Simulation summary

crystal	symmetry	method	mean atomic volume [Å³/atom]
Co₂IrPt₂	#92	r²SCAN	14
In₄Sr	#14	r²SCAN	30
K₂Se₃Te	#9	r²SCAN+rVV10	34
B₂Fe₅Si	#140	r²SCAN	10
LiO₆SbY₂	#14	GGA-PBE	12
NbZn	#129	r²SCAN	17
As₂BKPt₄	#123	r²SCAN	19
CaMgSe₂	#156	HSE06	27